First-principles data

compound & space group & theory & remark & calculated band gap of the surface at the semilocal level [eV] \\
\hline
CaMg$_{2}$Te$_{3}$ & No. 194 & a search for surface states (r2SCAN+rVV10) & may differ on a face or cut of like energy & 1.91 \\
CrVO4-type InPO4 & Cmcm & a search for surface states (r2SCAN) & - & 3.13 \\
alpha-gallium phosphate & No. 152 & a search for surface states (r2SCAN) & - & 4.86 \\
RaGa4O7 & P63/m & a search for surface states (r2SCAN) & may differ on a face or cut of like energy & 3.09 \\
MgZnBe$_{2}$Te$_{4}$ & No. 4 & a search for surface states (r2SCAN) & may differ on a face or cut of like energy & 2.39 \\
Mg4InPTe4 & P21 & a search for surface states (r2SCAN) & may differ on a face or cut of like energy & 2.16 \\
BaGa4O7 & P63/m & a search for surface states (r2SCAN) & may differ on a face or cut of like energy & 3.45 \\
Ca3AsN & Pnma & a search for surface states (r2SCAN+rVV10) & may differ on a face or cut of like energy & 0.62 \\
InAlO$_{3}$ & No. 33 & a search for surface states (r2SCAN) & may differ on a face or cut of like energy; a learned potential puts a cut that couldn't be used 0.26 J/m² lower & 1.93 \\
SrSiO$_{2}$(OH)$_{2}$ & No. 19 & a search for surface states (r2SCAN) & may differ on a face or cut of like energy & 5.29 \\
ordered Mg$_{3}$As$_{1.5}$P$_{0.5}$ & No. 206 & a search for surface states (r2SCAN) & - & 1.72 \\
tetragonal Cu2MgSiTe4 & I-42m, no. 121 & a search for surface states (r2SCAN+rVV10) & - & 0.99 \\
InAlP2 & Pmn21 & a search for surface states (r2SCAN) & may differ on a face or cut of like energy & 1.40 \\
MgZn$_{2}$Be$_{3}$Te$_{6}$ & No. 122 & a search for surface states (r2SCAN+rVV10) & may differ on a face or cut of like energy & 2.29 \\
barium pyroarsenate & No. 15 & a search for surface states (r2SCAN) & - & 4.23 \\
BaMg$_{3}$Ga$_{2}$Ge$_{2}$O$_{10}$Cl$_{2}$ & No. 2 & a search for surface states (r2SCAN) & - & 4.45 \\